[HSE06-D3(BJ)//r2SCAN+rVV10] hydroxylated α-cristobalite SiO2(101) (4.9 OH/nm², single silanols), etch step (*NH)(*O)2SiF + CH3F(g) → (*NH)(*O)SiF2 + *OCH3 (CH3F breaking the Si-O back bond; NH in place of one of the site's O neighbours), 1.63 nm² surface cell (remark: r2SCAN+rVV10 missed its lab check on barriers): E_act (adsorbed reactants → TS) = 3.56 eV, energy of the transition state with respect to the infinitely separated reactants = 3.15 eV, reverse barrier = 2.05 eV
[PBEsol] wurtzite-type ZnO with magnesium substituted on 50% of the cation sites, (0001) film, -3% epitaxial strain, one Zn24Mg24O48 SQS supercell, single-domain state (remark: not checked against measurements): e33 = 1.03 C/m², e31 = -0.75 C/m², e15 = -0.60 C/m², piezoelectric stress constant e31,f of a clamped thin film = -1.20 C/m²
[r2SCAN+rVV10] HfF4 on a Si(100)-(2×1) slab whose dimers each hold one OH and one H, with all OH on the same side of the row, intact molecule, surface coverage 0.85 nm^-2: min. d(Hf–O), adsorbate Hf to surface O = 2.35 angstrom, largest adsorption-induced change in Hf-F bond length = 0.076 angstrom
[ωB97M-V//ωB97X-D3(BJ)] gaseous Sn(iPr)(NMe2)3, name: tris(dimethylamido)(isopropyl)tin: RMS radius of the excess-electron orbital in the relaxed anion = 2.3 angstrom
[HSE06 (relaxed in HSE06)] N_O defect in a-In-Zn-O (In/Zn = 2/1), at an O site with original In–O bond lengths of 2.10, 2.18, 2.26 and 2.26 Å (remark: a learned potential made the glass; not checked against measurements, and a related check on crystals missed; one site in one model): effective U of the defect = -0.68 eV
[optB88-vdW on rev-vdW-DF2 geometries] clean molybdenum (110) surface, ordered monolayer of the thiol C10H5F17S (R-SH → RS* + ½ H2, R = 1H,1H,2H,2H-perfluorodecyl), grafting density 2.86 molecules/nm², 1 per simulation cell (remark: this kind of calculation missed its lab check; such changes were mostly too negative; noisy by about 0.05 eV): ΔΦ = -0.14 eV
[scalar-relativistic PBE0] Mo–Ag pair (neutral atoms, isolated), most stable electronic state found, E = 0 for the dissociated atoms (remark: not checked against measurements): potential energy of interaction with the atoms 0.7 Å apart = 959.7 eV, potential energy of interaction with the atoms 0.8 Å apart = 560.0 eV, potential energy of interaction with the atoms 0.9 Å apart = 333.7 eV, potential energy of interaction with the atoms 1 Å apart = 205.3 eV, potential energy of interaction with the atoms 1.1 Å apart = 129.8 eV, potential energy of interaction with the atoms 1.2 Å apart = 83.79 eV
[RPBE] the Σ5 (310)[001] symmetric tilt grain boundary in fcc Rh (remark: the same calculation in r2SCAN missed its lab check): grain boundary energy = 1.317 J/m²
[r2SCAN+rVV10] one Na atom on free-standing monolayer 1H-MoS2 with a vacancy of one Mo and all its six S neighbours, where it lands (remark: this method missed its lab check): perpendicular distance from the mid-plane of the sheet = 1.69 angstrom
[ωB97M(2)//PBE0-D3(BJ)] gas-phase reaction CH2CCHCCH → CH2CCCCH + H: ΔrH(298 K) = 350.8 kJ/mol
[transition-state theory on r2SCAN+rVV10] 4H-polytype SiC(11-20) otherwise covered by H, reaction PH3(g) → PH2* + H* (dissociative adsorption; PH2 goes to the Si atom and H to the C atom) at two bonded surface atoms (bare Si and bare C), 1.07 nm² surface cell (remark: this method missed its lab check on barriers): log10 of the reaction rate per free site in s⁻¹ from the gas at 1 Torr and 1100 °C = 3.8, log10 of the reaction rate per free site in s⁻¹ from the gas at 1 Torr and 1350 °C = 3.8, log10 of the reaction rate per free site in s⁻¹ from the gas at 1 Torr and 1600 °C = 3.8, log₁₀ of the first-order rate constant for reaction from the adsorbed state, in s⁻¹, at 1100 °C = 11.3, log₁₀ of the first-order rate constant for reaction from the adsorbed state, in s⁻¹, at 1350 °C = 11.6, log₁₀ of the first-order rate constant for reaction from the adsorbed state, in s⁻¹, at 1600 °C = 11.9
[RPBE ΔSCF on r2SCAN+rVV10 geometries] bare Cu(111) surface, C atom (bonded to 3 H and Al; one of 2 alike) of intact adsorbed AlMe3, areal coverage of 1.14 per square nanometer (remark: its lab check passed, but had no case like this): BE(C 1s) relative to the Fermi edge with single-line experimental calibration = 282.96 eV
[rev-vdW-DF2//r2SCAN+rVV10] Co(0001), with a full layer of H in fcc hollows, reaction HfCl4 → HfCl3* + Cl*, 0.84 nm² cell (remark: not checked against measurements): reaction energy to the adsorbed products, relative to the separated reactants = 0.46 eV
[HSE06 on r2SCAN geometries] amorphous In-Ga-Zn oxide (In:Ga:Zn = 10:1:1), In atom (bonded to 6 O; 3.66 Å from the defect) (the higher in coupling of 2 such) at an O vacancy holding two H (charge 0; as two H on metals; the missing O was bonded to 4 In; nearest metals In at 2.1 Å, In at 2.2 Å, In at 2.3 Å, In at 2.3 Å and In at 3.4 Å) (remark: such values missed their lab check, which had only other elements; a learned potential made the glass): indium-115 quadrupolar coupling C_Q = 205 MHz
[r2SCAN ΔSCF on r2SCAN+rVV10 geometries] p(2×2)-O/Ir(111) (0.25 ML, fcc hollow), C atom (bonded to 3 H and Si; one of 3 alike) of intact adsorbed SiHMe3, areal coverage of 0.98 per square nanometer (remark: not checked against measurements; at best metastable, as a reacted form is lower): core-level C 1s binding-energy shift (relative to C bonded to 3 H and Si in gaseous SiHMe3, after adding the adsorbate-free surface's work function) = -0.41 eV, initial-state part of the C 1s shift (relative to C bonded to 3 H and Si in gaseous SiHMe3, after adding the adsorbate-free surface's work function) = 1.42 eV, final-state (screening) part of the C 1s shift (relative to C bonded to 3 H and Si in gaseous SiHMe3, after adding the adsorbate-free surface's work function) = -1.83 eV
[PBEsol] wurtzite Al0.75Sc0.25N with substitutional Hf (8.33% of cations) and substitutional C (8.33% of anions), no applied stress, one SQS realization with cell contents Al32Sc12Hf4C4N44: ε⊥(0) relative to c at fixed strain = 10.50, clamped static relative permittivity along the c axis = 16.84
[HSE06] GaN, Sb substitutional on N, charge +2, spin 1, about C1 symmetry, nucleus: Sb with 4 Ga at 2.44 to 2.55 Å, part of the defect and with the most spin (remark: the ground state is unsure): CQ(¹²¹Sb) = 742 MHz, quadrupolar asymmetry parameter ηQ = 0.04, spin-up minus spin-down electron count in the atom's Voronoi cell = 0.827 electrons, s contribution to the site's PAW-sphere spin magnetisation = 0.009 electrons, p-projected spin magnetization within the atom's PAW sphere = 0.611 electrons, atomic d spin population ρd (PAW sphere) = 0.003 electrons
[RPBE] Al vacancy on Al/Pt-terminated fluorite PtAl2(110), ideal truncation of the bulk crystal (remark: not checked against measurements; this ideal face wouldn't be stable in equilibrium): E_form^eff (T = 300 °C, vs. bulk crystal at exact stoichiometry) = 0.83 eV
[scalar-relativistic r2SCAN] B–Nb pair (neutral atoms, isolated), lowest-energy electronic solution found, head-on encounter, energy as ECM (remark: not checked against measurements): r_min(E = 1000 eV) = 0.3775 angstrom, r_min(E = 3000 eV) = 0.2332 angstrom
[r2SCAN+rVV10//rev-vdW-DF2] TiHI3 on the Al-terminated (110) surface of Al3Ti (remark: the same calculation in rev-vdW-DF2 missed its lab check): formation energy E_f with respect to solid titanium and gaseous HI and H2 = -6.22 eV
[ωB97M-V//ωB97X-D3(BJ)] gaseous CoOF, name: fluorooxocobalt (remark: spin-contaminated): O(2p) character of the hole left by vertical ionisation = 94 %, Co(3d) character of the hole left by vertical ionisation = 4 %, r_rms (ionized orbital, vertical ionization) = 1.0 angstrom
[r2SCAN+rVV10 with PBEsol's Born charges and ε∞] rutile TiO2 with 1 Zr for Ti in 8 formula units, (101) film clamped to the lattice of MoO2, space group P1, the ideal rutile cell's axes, single domain at 0 K and fixed strain (remark: this method missed its lab check; for one orientation of the dopants; the cell is polar, so this may be a frozen ferroelectric's response; undoped rutile TiO2 comes out much too soft): smallest principal component of the static permittivity tensor = 89.3, intermediate principal component of the diagonalized static dielectric tensor = 161, static dielectric constant εs (largest principal component) = 202
[r2SCAN on HSE06 geometries] α-Al2O3 (space group R-3c), vacancy of Al, charge +3, spin 2, about C1 symmetry, nucleus: O with 4 Al at 1.87 to 1.99 Å, 2.31 Å from the atom with the most spin (remark: a lower, rearranged state exists; the state is in doubt; the ground state is unsure): oxygen-17 quadrupole coupling constant (QCC) = 3.01 MHz, spin-up minus spin-down electron count in the atom's Voronoi cell = 0.144 electrons
[r2SCAN+rVV10] amorphous Si3N4 with 4.3 NH2 and 4.3 NH per nm², etch step (*N)3Si(NH2) + HF(g) → (*N)3SiF + NH3(g) (HF replacing NH2), at the Si that starts bonded to N at 1.73, N at 1.73, N at 1.79 and N at 1.79 Å, whose 1.73 Å bond breaks, 1.16 nm² cell (remark: its edge-sharing tetrahedra may be unusually reactive; one patch of a glass that a learned potential made; one site of one small amorphous model; the surface is metastable, as it has a lower form): equilibrium length of the product's new Si-F bond = 1.60 angstrom